trigonal BiGaWO₆ (P312) was studied in DFT (r2SCAN), where its heat of formation equals -1.96 eV/atom. Within DFT (r2SCAN), RaAu$_2$ (P6/mmm) is found to have a width of the photon-energy range with indefinite permittivity of 0.00 eV, a CIELAB chroma of 9, a lightness L* of 74, a redness (a*) of -4, a CIELAB b* of 8 and a lowest principal plasma energy of 3.19 eV. LiOs$_2$Be$_7$Si$_2$ (R3m) was studied in DFT (r2SCAN), where its ρ(300 K) equals 51.4 μΩ-cm. Within DD-r2SCANH with spin-orbit coupling, Zn(SCN)2 (Fdd2) is found to have a minimum direct energy gap less the fundamental gap with the dielectric-dependent hybrid DD-r²SCANH of 0.00 eV. Within DFT (r2SCAN), BaHoNi2O6 (R3) is found to have a calculated density of 7.58 g/cm³, an energy above the convex hull of competing phases of 211 meV/atom and a DOS(E$_F$) of 0.23 per eV per atom. Within DFT (r2SCAN), CsLaW$_2$O$_8$ (R$\bar{3}$) is found to have a calculated density of 5.32 g/cm³, an energy above the convex hull of competing phases of 61 meV/atom and an atomization energy per atom of 6.31 eV/atom. rhombohedral perovskite HgTiO$_3$ (R3c) was studied in hybrid DFT (HSE06), where its calculated direct band gap equals 2.79 eV. NaSrPd$_2$H$_4$ (P4/mmm) was studied in DFT (r2SCAN), where its mean atomic volume equals 12.3 Å³ per atom.